## MgO$_{6}$Sr$_{2}$Tc [Fm$\bar{3}$m]
DFT-r2SCAN results
avg. spin mag. moment per Tc (own + induced): 0.99 μB